Within v2-sregTM, Mg8CuAuO10 (P4/m) is found to have a DOS within ~0.4 eV of E_F of 0.296 states/eV per atom.
Al₁₁Ti₄Zn (P4mm, tetragonal) was studied in HSE06 hybrid DFT, where its DOS within ~0.4 eV of E_F equals 0.268 states/eV per atom.
Si₆Ti₃V₄Zr₃ (Amm2, orthorhombic) was studied in rev-vdW-DF2, where its DOS within ~0.4 eV of E_F equals 0.694 states/eV per atom.
Hf₃InN₂ (P6₃/mmc, hexagonal) was studied in v2-sregTM, where its DOS within ~0.4 eV of E_F equals 0.434 states/eV per atom.